crystal; space group; theory; ΔE_f [eV/atom]
Al6CrHf; P4/mmm, #123; LDA; -0.26
ZrGe2; P6_222, #180; PBEsol; -0.63
InAlMgS2Te2; C2, #5; r2SCAN; -0.92
Co4NbGe3; I4/mmm, #139; PBEsol; -0.19
Ni2MnCo7; P3m1, #156; r2SCAN; 0.03
CoCu3Mn2O6; C2/m, #12; PBE+U; -1.38
BaCuAlH6; F-43m; PBEsol; -0.18
La2AsBr2; P-3m1; r²SCAN+D3(BJ); -2.19
Al3CuAg2Mo2; P4mm, #99; PBEsol; 0.10
In3Y3Se2S4; P1, #1; PET-OMAD-S (machine-learned potential); -1.38
Zr2PtSiGe; I4/m; PET-OMat-S (machine-learned potential); -0.93
GaNiV4C2; P-6m2, #187; RPA@r²SCAN; -0.45